Computed values

According to r2SCAN on HSE06 geometries, Cr incorporated on the Si sublattice (Cr_Si) in 3C-SiC (3C polytype, charge 0, spin 1, about Td symmetry, nucleus: Si with 4 C at 1.89 Å, 5.34 Å from the atom with the most spin, mean of 12 alike) (remark: the isotropic part lacks core polarization) has an isotropic ²⁹Si hyperfine coupling a of -0.53 MHz and an axial ²⁹Si hyperfine coupling b (A∥ = a + 2b) of -0.09 MHz.